Computed values

When Ti3MoC3 [Cmcm] (element: O) is calculated with r2SCAN, the mean binding energy of O in the voids is 3.48 eV, the swelling on filling with O is 3.9 % and the energy above rivals once filled with O is 212 meV per atom.